{"formula": "CePd2In8", "sg": "C2/m", "xc": "r2SCAN meta-GGA", "DOS near E_F (about ±0.4 eV) [states/eV per atom]": 1.140}
{"formula": "CoPdZn6", "sg": "P4/mmm", "case": "neutral Pd monovacancy, 32-atom simulation cell", "xc": "HSE06 hybrid DFT", "DOS near E_F (about ±0.4 eV) [states/eV per atom]": 0.335}
{"formula": "LaNi6Si4", "sg": "P-6m2", "case": "neutral Ni monovacancy (12-fold site), 33-atom simulation cell", "xc": "HISS", "DOS near E_F (about ±0.4 eV) [states/eV per atom]": 0.404}
{"formula": "NbAu2", "sg": "P6/mmm", "case": "In incorporated on the Au sublattice, site fraction 1/18", "xc": "AM05", "DOS near E_F (about ±0.4 eV) [states/eV per atom]": 0.578}